Calculated properties

| Formula | Case | Theory | Remark | net GPC (Co, 300 °C) [atoms/nm²] | net GPC (Si, 300 °C) [atoms/nm²] |
|---|---|---|---|---|---|
| AB-type thermal ALD of CoSi2 on Co/Si-terminated CoSi2(110) (A = Co(iPr-dad)2, B = SiH4) | doses: 10 Pa for 2 s then 100 Pa for 10 s, with 5 s purges, iPr-dad: 1,4-diisopropyl-1,4-diazabutadiene | a mean-field microkinetic model on rev-vdW-DF2 (worse than guessing on published processes) | this model missed its lab check; the model has no sink for the precursor's carbon, so any that stays limits growth; no growth of CoSi2, with solid Si3N4 favoured; that may be false, as this functional puts deposition too far uphill | 0.00 | 0.00 |